{"formula": "LaPdPtGe2", "sg": "P4/nmm", "xc": "r2SCAN", "lightness (L*)": 73, "CIELAB red-green coordinate a*": 5, "CIE 1976 b* coordinate": 4, "chroma in the CIE L*a*b* colour space": 7}
{"formula": "Yb2O2Se", "sg": "P-3m1", "xc": "r2SCAN", "ρλ along the worst axis [×10⁻¹⁶ Ω m²]": 53.8, "degree of spin polarization of the current [%]": 4}
{"formula": "tetragonal MgH2", "xc": "r2SCAN", "elastic shear modulus [GPa]": 37.9, "E-modulus [GPa]": 91.7, "Poisson ratio (ν)": 0.21, "crystallographic density Dx [g/cm3]": 1.45, "inverse volume compressibility [GPa]": 51.6, "universal anisotropy factor AU": 0.77, "observed": "density 1.42 g/cm³ (β, rutile type, calculated from unit cell), bulk modulus 45 GPa (TiO2 type)"}
{"formula": "TiNiAu", "sg": "I4mm", "xc": "r2SCAN", "spectral width of the hyperbolic regime [eV]": 0.10, "avg. Im ε_inter for λ from 800 to 2500 nm": 15}
{"formula": "Mn2FeTa6O18", "sg": "C2/m", "xc": "r2SCAN+U", "minimum tantalum–oxygen bond distance d_min [angstrom]": 1.97, "minimum iron–oxygen bond distance d_min [angstrom]": 2.08, "minimum manganese–oxygen bond distance d_min [angstrom]": 2.13}
{"formula": "C10H16O3", "sg": "P2_1", "xc": "r2SCAN+rVV10 shifted to the HSE06 gap", "direct-transition absorption onset at α = 1 × 10⁴ cm⁻¹ [eV]": 6.45, "calculated absorption edge offset above Eg [eV]": 0.66, "direct-transition absorption onset at α = 10 × 10⁴ cm⁻¹ [eV]": 7.72, "direct absorption coefficient at 589 nm [per μm]": 0.00, "photovoltaic efficiency limit of a 0.5 μm film from direct optical transitions [%]": 0.0}
{"formula": "Ba3Cu2Zn2Sb4", "sg": "P-3m1", "xc": "r2SCAN+rVV10", "atomic volume [Å3/atom]": 29}
{"formula": "CoGaAl", "sg": "Pnma", "xc": "r2SCAN", "bare conduction-electron plasma energy Ep [eV]": 3.64, "minimum unscreened ħω_p over polarizations [eV]": 2.87, "lowest plasmon energy [eV]": 16.98, "opaque-surface solar absorptance α_sol [%]": 50, "luminous transmittance of a 10 nm thick film [%]": 40, "spectral width of the hyperbolic regime [eV]": 0.00}
{"formula": "iron-iodine boracite (Fe3B7O13I)", "sg": "F-43c", "xc": "HSE06", "calculated minimum direct band gap [eV]": 3.93, "calculated E_gap with SO coupling [eV]": 3.91}
{"formula": "KZnGaF6", "sg": "Imma", "xc": "r2SCAN", "me* [m_0]": 0.53}
{"formula": "BaZn2(PO4)2", "sg": "P2_1/c", "xc": "r2SCAN", "electron effective mass along a direction 11° from [10−1] [m_0]": 0.49, "electron m* (∥ b) [m_0]": 0.50, "electron effective mass along a direction 15° from [101] [m_0]": 0.52}
{"formula": "Nb10Ge6S", "sg": "P-31m", "xc": "r2SCAN", "magnitude of e²qQ/h at the S site [MHz]": 0.343, "S NQR frequency ν_NQR (highest line) [MHz]": 0.172}
{"formula": "AgPdO(AsO4)", "sg": "C2/c", "xc": "r2SCAN", "C44 [GPa]": 26.9, "C55 [GPa]": 54.7, "C66 [GPa]": 30.7, "C15 [GPa]": 33.8, "C25 [GPa]": 9.8, "C35 [GPa]": -9.7}
{"formula": "Co3Ni2Ir6", "sg": "P-1", "xc": "r2SCAN", "formation energy [eV per atom]": 0.0}
{"formula": "Bi6ZnO8(SO4)2", "sg": "C2", "xc": "HSE06", "calculated bandgap energy [eV]": 4.2}
{"formula": "BiMnIrO6", "sg": "P4_2nm", "xc": "r2SCAN+U", "principal EFG component Vzz at the Bi site [×10²¹ V/m²]": 21.7, "bismuth electric field gradient (EFG) asymmetry parameter": 0.50, "magnitude of e²qQ/h at the Bi site [MHz]": 222, "Bi NQR frequency ν_NQR (highest line) [MHz]": 36.2, "principal EFG component Vzz at the Mn site [×10²¹ V/m²]": -1.44, "manganese electric field gradient (EFG) asymmetry parameter": 0.74}
{"formula": "BaAg3Ga2", "sg": "C2/m", "xc": "r2SCAN", "principal EFG component Vzz at the Ba site [×10²¹ V/m²]": -4.16, "barium electric field gradient (EFG) asymmetry parameter": 0.73, "magnitude of e²qQ/h at the Ba site [MHz]": 23.7, "Ba NQR frequency ν_NQR (highest line) [MHz]": 12.9}
{"formula": "NbCuGeSi", "sg": "P4/nmm", "xc": "r2SCAN", "elastic shear modulus [GPa]": 98.8, "E-modulus [GPa]": 247, "Poisson ratio (ν)": 0.25, "crystallographic density Dx [g/cm3]": 7.33, "inverse volume compressibility [GPa]": 162, "universal anisotropy factor AU": 0.26}
{"formula": "HgBr", "sg": "I4/mmm", "xc": "r2SCAN+rVV10 shifted to the HSE06 gap", "n(0)": 2.41, "electronic part of the relative permittivity (εel)": 5.79, "index of refraction at 589 nm": 2.59, "long-wavelength birefringence": 0.661, "double refraction for 589 nm light": 0.867, "Abbe number": 9.5, "observed": "refractive index 2.12 (β, tetragonal, in the basal plane)"}
{"formula": "Fe2Co4AlSi", "sg": "R-3m", "xc": "r2SCAN", "spontaneous magnetization [T]": 1.44, "spin polarisation at the Fermi level [%]": 100, "observed": "Co2FeAl0.5Si0.5 (alloy, Heusler, Fm-3m): saturation moment per atom 1.38 μB (epitaxial film, SQUID magnetometry)"}
{"formula": "CaYPd4", "sg": "F-43m", "xc": "r2SCAN", "principal EFG component Vzz at the Ca site [×10²¹ V/m²]": 0.00, "principal EFG component Vzz at the Y site [×10²¹ V/m²]": 0.00, "principal EFG component Vzz at the Pd site [×10²¹ V/m²]": -10.4, "palladium electric field gradient (EFG) asymmetry parameter": 0.00, "magnitude of e²qQ/h at the Pd site [MHz]": 167, "Pd NQR frequency ν_NQR (highest line) [MHz]": 50.0}
{"formula": "BaNiReO6", "sg": "C2", "xc": "r2SCAN+U", "electron effective mass along a direction 8° from [101] [m_0]": 2.2, "electron m* (∥ b) [m_0]": 3.8, "electron effective mass along a direction 4° from [10−1] [m_0]": 7.6}
{"formula": "PuTe3", "sg": "Cmcm", "xc": "r2SCAN+rVV10", "C11 [GPa]": 102, "C12 [GPa]": 12.9, "C13 [GPa]": 67.8, "C22 [GPa]": 54.0, "C23 [GPa]": 13.9, "C33 [GPa]": 103}
{"formula": "Na2Ni2NpTe4", "sg": "C2/m", "xc": "r2SCAN+rVV10", "formation energy [eV per atom]": -0.7}
{"formula": "CsZn5Cl11", "sg": "C2/m", "xc": "r2SCAN+rVV10", "calculated minimum direct band gap [eV]": 4.50}
{"formula": "RaCe2MnS5", "sg": "I4/mcm", "xc": "r2SCAN", "me* [m_0]": 1.20}
{"formula": "C8H9NO3", "sg": "P-1", "xc": "r2SCAN+rVV10", "band gap pressure coefficient [meV/GPa]": -18.9, "calculated band-gap deformation potential dE_g/d ln V [eV]": 0.26, "calculated rate of change of the minimum vertical gap with the natural logarithm of volume [eV]": 0.08, "inverse volume compressibility [GPa]": 13.7}
{"formula": "BaCd(SO4)2", "sg": "C2/m", "xc": "HSE06", "calculated minimum direct band gap [eV]": 6.44, "calculated E_gap with SO coupling [eV]": 6.35}
{"formula": "Fe2Pd2Au", "sg": "C2/m", "xc": "r2SCAN", "B0 [GPa]": 169}
{"formula": "RbLaHgSe3", "sg": "Cmcm", "xc": "r2SCAN+rVV10", "minimum mercury–selenium bond distance d_min [angstrom]": 2.61, "minimum lanthanum–selenium bond distance d_min [angstrom]": 3.03, "minimum rubidium–selenium bond distance d_min [angstrom]": 3.44}
{"formula": "C10H10Br4I2N2O2U", "sg": "P-1", "xc": "r2SCAN+rVV10", "principal EFG component Vzz at the N site [×10²¹ V/m²]": 1.80, "nitrogen electric field gradient (EFG) asymmetry parameter": 0.51, "magnitude of e²qQ/h at the N site [MHz]": 0.890, "N NQR frequency ν_NQR (highest line) [MHz]": 0.781, "principal EFG component Vzz at the U site [×10²¹ V/m²]": 64.7, "uranium electric field gradient (EFG) asymmetry parameter": 0.03}
{"formula": "Lu2Pd2In", "sg": "P4/mbm", "xc": "r2SCAN", "Lu-5d N(EF) per eV per Lu atom": 0.53, "Lu-4f N(EF) per eV per Lu atom": 0.002, "Pd-4d N(EF) per eV per Pd atom": 0.11, "In-5s N(EF) per eV per In atom": 0.034, "In-5p N(EF) per eV per In atom": 0.55}